Within PBE0-D3(BJ)/SMD//B3LYP-D4, the aqueous cleavage of the Si-Si bond of SiHF2-SiH3 (a cluster model of silicon) by NH2O⁻ (3 further explicit waters, etchant at 1 mol/L, associative path) (remark: this method missed its lab check) is found to have a Gibbs energy change from the separated reactants to the first intermediate (adduct) at 25 °C of -55.9 kJ mol⁻¹, a relative free energy at 25 °C of the adduct formed as the second intermediate, with the sum of the isolated reactants set to zero of -5.4 kJ mol⁻¹, a Gibbs free energy of the third intermediate (adduct) relative to the separated reactants at 25 °C of -27.1 kJ mol⁻¹, a Gibbs energy of the fourth transition state relative to the separated reactants (Si-Si breaks, 25 °C) of -13.4 kJ/mol, a Gibbs energy of the fourth intermediate relative to the separated reactants, with the bond broken and a new group on the center, 25 °C of -48.6 kJ mol⁻¹ and a ΔG (separated reactants → TS5, H transfer, T = 25 °C) of -48.0 kJ mol⁻¹. HCl attack on a GaCl2(H2O)-PH2 cluster representing GaP with Ga–P bond rupture in aqueous medium (3 further explicit waters, etchant at 1 mol/L, its parts already together, a path on which the metal first binds the new group) was studied in ωB97M-V/SMD//B3LYP-D4 (remark: this method missed its lab check; includes the metal's uptake of water; the metal may hold too few waters), where its Gibbs energy of the first intermediate relative to the separated reactants, with the bond whole and no new group other than water on the metal, 25 °C equals -10.2 kJ mol⁻¹. the aqueous cleavage of the Si-O bond of Si(OH)3-OAl(OH)3⁻ (a cluster model of a silicate of Al) by F⁻ (3 further explicit waters, etchant at 1 mol/L, associative path) was studied in LC-ωPBE-D3(BJ)/SMD//B3LYP-D4 (remark: this method missed its lab check; continuum solvation is poor at so high a charge; includes the metal's uptake of water; the metal may hold too few waters; forms with a further bridge, which can be much lower, were left out), where its Gibbs energy change from the separated reactants to the first intermediate (adduct) at 25 °C equals 68.3 kJ mol⁻¹, its relative Gibbs energy of TS2 (hydrogen transfer, 25 °C, separated reactants as zero) equals 96.2 kJ mol⁻¹, its relative free energy at 25 °C of the adduct formed as the second intermediate, with the sum of the isolated reactants set to zero equals 76.9 kJ mol⁻¹ and its Gibbs free energy of TS3 (Si-O bond cleavage) relative to the separated reactants at 25 °C equals 101.3 kJ mol⁻¹. Within PBE0-D3(BJ)/SMD//B3LYP-D4, the aqueous oxidation of the Si-Si bond of Si(AsH2)(SiH3)(OH)-SiH3 (a cluster model of silicon with arsenic) by H2O2 (3 further explicit waters, etchant at 1 mol/L, multistep oxidation) (remark: this method missed its lab check) is found to have a Gibbs energy change from the separated reactants to the first intermediate (adduct) at 25 °C of 78.1 kJ mol⁻¹, a relative free energy at 25 °C of the adduct formed as the second intermediate, with the sum of the isolated reactants set to zero of 76.7 kJ mol⁻¹ and a Gibbs energy of the third transition state relative to the separated reactants (Si-O forms, Si-Si breaks, O-O breaks and 3 H transfers, 25 °C) of 83.7 kJ/mol.